First-principles data

Task: estimate the SevenNet-0 (machine-learned potential) result for hexagonal AsB2N (P-6m2, #187) (remark: doubtful: it includes the strain energy of another functional's geometry).
Answer: formation enthalpy 0.7 eV per atom

Q: What does DFT (LDA) give for W2MoSi6 (I4/mmm) (remark: doubtful: it includes the strain energy of another functional's geometry)?
A: The formation enthalpy is -0.5 eV per atom.

Task: estimate the SevenNet-0 (machine-learned potential) result for orthorhombic magnesium hafnium boride MgHfB4 (Pmmm, #47).
Answer: formation enthalpy -0.6 eV per atom

Q: What does DFT-PBEsol give for trigonal Ga2InPSb2 (P3m1, #156)?
A: The formation enthalpy is -0.1 eV per atom.

Q: What does r2SCAN+rVV10 give for hexagonal SeTeW (P-6m2, #187) (remark: doubtful: it includes the strain energy of another functional's geometry)?
A: The formation enthalpy is -0.3 eV per atom.

Task: estimate the DFT-r2SCAN result for hexagonal intermetallic CoBi (P63/mmc, #194).
Answer: formation enthalpy 0.3 eV per atom

Q: What does PET-MAD-S 1.6 (machine-learned potential) give for tetragonal Au3In3N2Sb2 (P4mm, #99)?
A: The formation enthalpy is 0.5 eV per atom.

Q: What does DFT-PBEsol give for orthorhombic tin silicide SnSi2 (Imm2, #44) (remark: doubtful: it includes the strain energy of another functional's geometry)?
A: The formation enthalpy is 0.1 eV per atom.

Q: What does DFT-PBE give for tetragonal potassium lithium lead chloride KLiPb2Cl6 (P4/mmm, #123)?
A: The formation enthalpy is -1.4 eV per atom.

Task: estimate the r2SCAN+rVV10 result for GeSi9 (R3m) (remark: doubtful: it includes the strain energy of another functional's geometry).
Answer: formation enthalpy 0.0 eV per atom

Task: estimate the PET-OMat-S (machine-learned potential) result for tetragonal intermetallic Nb2Cu (P4/mmm, #123).
Answer: formation enthalpy 0.6 eV per atom

Task: estimate the DFT-PBEsol result for tetragonal gold gallium tin antimonide Au2GaSn2Sb (P-4m2, #115).
Answer: formation enthalpy -0.1 eV per atom

Q: What does SCAN give for orthorhombic AsBi3GaIn3 (Pmm2, #25) (remark: doubtful: it includes the strain energy of another functional's geometry)?
A: The formation enthalpy is -0.1 eV per atom.

Task: estimate the DFT-r2SCAN result for trigonal zirconium hafnium nitride Zr2HfN3 (P-3m1, #164).
Answer: formation enthalpy -1.9 eV per atom

Task: estimate the DFT-PBE result for orthorhombic calcium indium oxide Ca2In2O5 (Ima2, #46).
Answer: formation enthalpy -2.1 eV per atom

Q: What does SevenNet-0 (machine-learned potential) give for trigonal magnesium cadmium oxide MgCd3O4 (P3m1, #156)?
A: The formation enthalpy is -1.4 eV per atom.